When one Ta atom on free-standing monolayer 1H-WSe2 with two Se vacancies, one in each face and as close as they can be is calculated with RPBE on r2SCAN+rVV10 geometries (remark: not checked against measurements; leaving the opening costs more), the barrier to pass through the sheet from where it lands is 2.38 eV.